diffusion Monte Carlo on cohesion (with LDA's fixed nodes, against r2SCAN+rVV10) gives SrCaSi (#62) a change in cohesive energy on going from DFT to diffusion QMC of -0.34 eV atom⁻¹.
r2SCAN+rVV10 predicts that SrZn2P2 (#164) has a volume of 20.2 Å^3/atom.